Computed values

According to r2SCAN+rVV10, the band of the rock of CH3 bonded to N (the 3rd highest in wavenumber of 4 such; one mode per cell) at the reacting site after the step O-H* + SiMe2(NMe2)2 → O-SiMe2(NMe2)* + HNMe2 on α-cristobalite SiO2(101) with 4.9 single silanols per nm² (1.6 nm² cell) (remark: such values missed their lab check in r2SCAN+rVV10; the product may have lower forms) has a vibrational frequency in the harmonic approximation of 1115 1/cm and a harmonic wavenumber with deuterium substituted for hydrogen of 852 1/cm.
According to r2SCAN-D4//ωB97X-D3(BJ), the Mo(CO)5⁻ + CO channel of dissociative attachment to Mo(CO)6 in the gas phase (remark: not checked against measurements) has a thermochemical threshold Eth(0 K) of -0.39 eV.
At the ωB97M-V//ωB97X-D3(BJ) level, the gas-phase dissociation SiF2(SMe) → SiF2 + SMe (remark: not checked against measurements) shows a ΔE_diss(0 K) of 1.45 eV.
At the r²SCAN level, vacancy-compensated Sr-doped HfO2 (monoclinic, P21/c) with 6.25% Sr on cation sites and 3.12% vacancies on O sites (clamped to the polar phase's (001) plane at 0% biaxial strain, in its own lowest orientation, one quasi-random Hf30Sr2O62 cell) (remark: not checked against measurements) shows an average clamped static dielectric constant of 18.3, a clamped out-of-plane static dielectric constant with the long axis normal to the film and the 2-fold axis in-plane of 16.0, an orientationally averaged ε∞ of 4.46, a smallest principal static relative permittivity, strain-clamped of 15.5, a middle principal static relative permittivity at fixed strain of 18.7 and a largest principal static εr at constant strain of 20.6.
According to r2SCAN+rVV10//rev-vdW-DF2, the reaction CH3C(CH)O* + O* → CH3C(C)O* + OH* on Co(0001) (remark: the same calculation in rev-vdW-DF2 missed its lab check) has an activation barrier from reactants adsorbed at infinite separation of 1.31 eV.
According to HISS, V_O defect in amorphous In-Ga-Zn oxide, In/Ga/Zn = 1/3/2 (168-atom sample no. 6, Fermi level at the conduction band minimum, against ½O2) (remark: a learned potential made the glass; not checked against measurements) has a ΔEf of the most stable configuration among the sites, q = +2 of 3.67 eV and a ΔEf of the most stable configuration among the sites, q = 0 of 2.88 eV.
At the LAK on r2SCAN geometries level, an O atom (bonded to 1 In, 2 Ga and 1 Zn at 1.87 to 2.40 Å) in a-InGaZnO4 (low density, 5.53 g/cc) (defect-free, quenched sample 8) (remark: such values missed their lab check; a learned potential made the glass) shows a ¹⁷O QCC (C_Q) of 3.21 MHz.
At the r2SCAN+rVV10 level, the reaction O-H* + Ru(EtCp)(dmpd) → O-Ru(EtCp)* + Hdmpd (Ru(EtCp)(dmpd) = (2,4-dimethylpentadienyl)(ethylcyclopentadienyl)ruthenium) on amorphous HfO2 with 6.7 OH per nm² (1.19 nm² cell) (remark: not checked against measurements; one patch of a glass that a learned potential made) shows an energy of the adsorbed products relative to the separated reactants of -0.77 eV, an energy of the separated products relative to the separated reactants of 0.46 eV and an E_des of the gaseous product of 1.23 eV.
According to LAK on r2SCAN geometries, an O atom (neighbours Ga at 1.82 Å (which has 4 O), Ga at 1.93 Å (3 O), In at 2.18 Å (5 O); 3.2 Å from the defect) at an O vacancy (charge +1; the missing O was bonded to 1 In and 3 Ga; nearest metals Ga at 1.8 Å, Ga at 2.1 Å, Ga at 2.5 Å, In at 2.5 Å and Ga at 3.2 Å) in a-In–Ga–Zn–O with cation ratio In:Ga:Zn = 1:4:1 (remark: a learned potential made the glass; this form is never the stable one in HSE06) has a Ns↑ − Ns↓ in the atom's PAW sphere of 0.007 electrons and a p-electron spin moment of the atom within its PAW sphere of 0.066 electrons.
At the r²SCAN level, O on N's site next to a vacancy of Ga in wurtzite GaN in P63mc (in its lowest form at each charge) (remark: the spin is unsure; not checked against measurements) shows a charge-state transition level (0/-1) referenced to the VBM of 1.00 eV, a pressure coefficient of ε(0/-1) − EV of -1 meV/GPa and a shift per unit pressure of the (0/-1) trap depth measured from the conduction band edge, EC − ET of 37 meV/GPa.
At the r²SCAN level, the substitutional-interstitial Si-N pair (Si on the Cu site) in Cu in Fm-3m (108-site supercell, 1.73 Å apart, sharing no host neighbours, N beside 5 Cu) (remark: not checked against measurements) shows a binding energy Eb (positive values indicate an attractive interaction) of 0.421 eV.
At the RPBE on rescaled rev-vdW-DF2 geometries level, Rh(100) with one Rh atom 1.8 Å below the surface replaced by Ge (remark: the same calculation in rev-vdW-DF2 missed its lab check on pure metals) shows a substitution energy of Ge for Rh relative to bulk Ge and bulk Rh of -0.78 eV and an energy of the impurity at this site relative to the same kind of site 3.7 Å deep (negative means more stable here) of -0.19 eV.
At the RPBE ΔSCF on r2SCAN+rVV10 geometries level, an N atom (bonded to N, and to 3 W of the surface; one of 2 alike) of intact adsorbed N2 on pristine tungsten (110) substrate (coverage 0.88 per nm²) (remark: its lab check passed, but had no case like this) shows a N 1s core-level binding energy relative to EF (calibrated against one experimental peak) of 398.57 eV.
According to r²SCAN, P42/nmc-phase ZrO2 whose cation sites are 12.5% In and whose O sites are 3.12% vacant, the vacancies compensating the dopant (stress-free, one quasi-random Zr28In4O62 cell) (remark: not checked against measurements) has a minimum pseudocubic lattice parameter of 5.100 Å, an intermediate pseudocubic lattice parameter of 5.110 Å and a longest pseudocubic lattice constant of 5.203 Å.
According to PBEsol ΔSCF on HSE06 geometries, a Si atom (bonded to 2 O at 1.62 to 1.66 Å and 2 Si at 2.43 to 2.48 Å; 4.4 Å from the defect's centre; 0.5 Å into the Si from the interface) at interstitial H (charge +1; 0.9 Å into the Si from the interface) in a stack of Si(001)–Si4O5N2 interface (remark: atoms' shifts narrowly missed their lab check; one small model of the interface; the frozen core made Si's shifts 12% too large in test molecules) has a ΔEB(Si 2p) relative to the same atom in the defect-free system of 0.22 eV, an initial-state Si 2p binding energy shift relative to the same atom in the defect-free structure of 0.27 eV and a final-state relaxation contribution to the Si 2p BE shift vs. the same atom with no defect of -0.05 eV.
At the rev-vdW-DF2 on r2SCAN+rVV10 geometries level, the reaction C=C + HF → C(F)-CH of one molecule with one C=C bond in C96H54 model of a-C:H at 36 at% H (mean over 3 typical bonds) (remark: the same calculation in r2SCAN+rVV10 missed its lab check on reaction energies; the glass is a bond-switching model) shows an E(product) − E(empty glass) − E(free molecule) of 0.26 eV.
According to r2SCAN+rVV10, the band of the symmetric N-H stretch of weakly hydrogen-bonded NH2 bonded to Al (4 modes per cell) at the reacting site after the step N-H* + MoO2Cl2 → N-MoO2Cl* + HCl on AlN(10-10) with 1 ML NH2 atop surface Al and 1 ML H atop surface N (one per site) (0.9 nm² cell) (remark: not checked against measurements; the product may have lower forms) has an infrared band strength per cell for out-of-plane polarisation of 12 km/mol.
According to harmonic transition-state theory on RPBE//rev-vdW-DF2, AlHCl2(ads) → AlHCl(ads) + Cl(ads) on Al3Sc(111) with mixed Al/Sc termination has a decadic logarithm of the forward rate coefficient in s⁻¹ at 200 °C of 11.3, a decadic logarithm of the forward rate coefficient in s⁻¹ at 300 °C of 11.5, a decadic logarithm of the forward rate coefficient in s⁻¹ at 400 °C of 11.6, a log10 of the reverse rate constant in s⁻¹ at 300 °C, per site at unit coverages of 9.4 and a log10 of the reactive sticking coefficient at 300 °C of 0.0.
According to r2SCAN-D4//ωB97X-D3(BJ), dissociative electron ionisation of an isolated MoClBr3 molecule giving neutral MoBr3, Cl⁺ and 2 outgoing electrons (remark: not checked against measurements) has a thermochemical threshold Eth(0 K) of 16.73 eV.
At the HSE06 (relaxed in HSE06) level, amorphous indium gallium oxide (2:1 In:Ga) with one O replaced by N (at an O site originally bonded to Ga at 1.87 Å, Ga at 1.92 Å, In at 2.24 Å) (remark: a learned potential made the glass; not checked against measurements, and a related check on crystals missed; one site in one model; may include the glass's own relaxation) shows a U_eff of -1.23 eV.
According to RPBE//rev-vdW-DF2, the reaction AlH2(Cp)* → AlH2* + (Cp)* on Al/Co-terminated CoAl(110) (remark: the program warned about an electronic state) has a transition-state energy relative to the adsorbed reactant of 0.48 eV and a transition-state energy relative to the gas-phase reactant of -1.82 eV.
According to r2SCAN+rVV10, the band of the antisymmetric deformation of GeH3 bonded to Si (4 modes per cell) at the reacting site after the step Ge2H6(g) → GeH3* + GeH3* (at the two atoms of one dimer (bare Si and bare Si)) on otherwise H-terminated Si0.25Ge0.75(001)-(2×1) (2.5 nm² cell) (remark: the product may have lower forms) has an intensity-weighted band center in the harmonic approximation of 878 1/cm and a harmonic wavenumber with deuterium substituted for hydrogen of 624 1/cm.
According to ωB97X-D3(BJ), gaseous Ta(NtBu)Br3 (name: tribromo(tert-butylimido)tantalum) has an E_ZPE of 3.541 eV.
At the PBEsol on r2SCAN geometries level, Mo on the W site in CW in P-6m2 (rich limits set by the pure elements or spontaneous vacancies, ignoring other compounds) (remark: not checked against measurements) shows a Mo impurity formation energy in the W-rich limit, referenced to bulk Mo of 0.04 eV and a Mo impurity formation energy in the C-rich limit, referenced to bulk Mo of -0.45 eV.
At the B2GP-PLYP-D3(BJ)//ωB97X-D3(BJ) level, gaseous RuCl4⁻ (quartet, anion of: ruthenium tetrachloride) shows an electronic energy of the sextet state with respect to the quartet state of 0.21 eV and an electronic energy difference E(doublet) − E(quartet) of 0.49 eV.
According to RPBE on r2SCAN+rVV10 geometries, one Sn atom on a substrate-free 1T-TiS2 single layer with an isolated S vacancy in the upper atomic plane of S (remark: not checked against measurements) has a crossing barrier from the upper face to the lower face, with the landed adatom as initial state of 3.19 eV and a bottom-to-top penetration barrier (Eb) from the as-landed adsorbed state of 3.23 eV.
At the HSE06 level, an interstitial C atom paired with an interstitial C atom in c-Si (charge -1, spin 1/2, about Cs symmetry, nucleus: Si with 1 C at 1.79 Å and 3 Si at 2.33 to 2.38 Å, 1.79 Å from the atom with the most spin) shows a spin-up minus spin-down electron count in the atom's Voronoi cell of 0.014 electrons, a Ns↑ − Ns↓ in the atom's PAW sphere of -0.004 electrons, an atomic p spin population ρp (PAW sphere) of -0.011 electrons and an atomic d spin population ρd (PAW sphere) of 0.013 electrons.
According to r2SCAN+rVV10//rev-vdW-DF2, the reaction CO* → C* + O* on Si-terminated MnP-type RhSi(011) (axes b < a < c) (remark: not checked against measurements) has a surface reaction energy ΔE, each adsorbate in its own cell of 1.52 eV.
According to r2SCAN+rVV10 on rescaled r2SCAN geometries, the bound F–vacancy pair, with the vacancy on the Ti site, in SiTi in Pnma (F next to 3 Ti and 3 Si) (remark: not checked against measurements) has an interstitial F–vacancy binding energy without zero-point correction (positive = attractive) of 1.44 eV and a trapping energy of interstitial fluorine at the vacancy (positive if trapping is favourable, including r2SCAN zero-point energy) of 1.46 eV.
At the HISS level, an O vacancy in amorphous In-Zn oxide (In:Zn = 2:1) (168-atom sample no. 1) (remark: a learned potential made the glass; not checked against measurements) shows an E_CBM − ε(+2/0), each charge state in its own ground-state site of -0.11 eV.
According to PBEsol + dilute-defect thermodynamics, interstitial Si in TaSi2 in P6222 (in an open site, not as a dumbbell, lowest such form found) (remark: not checked against measurements) has an apparent defect formation energy at 300 °C, stoichiometric composition of 4.23 eV, an apparent activation energy of defect formation at 300 °C for a 0.2 at.% Si excess of 3.17 eV and an apparent activation energy of defect formation at 300 °C for a 0.2 at.% Ta excess of 5.30 eV.
At the rev-vdW-DF2 level, MoH2(cyclo[CCHCHCHCH])Cp adsorbed on Si-terminated tetragonal MoSi2(112) shows a net Bader charge of the adsorbate of -1.61 e, a ΔΦ upon adsorption (1 adsorbate per 1.65 nm²) of -0.58 eV and a highest harmonic vibrational frequency of the adsorbate of 3145 1/cm.